{"compound": "Al1 Mn2 Pt1", "space_group": "I-4m2, tetragonal", "method": "DFT (r2SCAN)", "magnetic moment per atom [Bohr magnetons per atom]": 0.00}
{"compound": "Cu1 Nd2 O14 S2 Te2", "space_group": "P-1, triclinic", "method": "r2SCAN+U", "formation energy from the elements [eV per atom]": -2.07}